Computed values

Compound	Space group	Case	Theory	Cell volume per atom [Å3/atom]
LiY2Si2	P4/mbm, tetragonal	-	MACE-MPA-0 (machine-learned potential)	21
CaAl2ZrO6	Imm2, orthorhombic	-	MACE-MPA-0 (machine-learned potential)	10
ordered Mg0.5Zn0.5O	Pmc21, orthorhombic	-	PBEsol	12
TaNb4CN4	Amm2, orthorhombic	pressurized to 4 GPa	PBE	11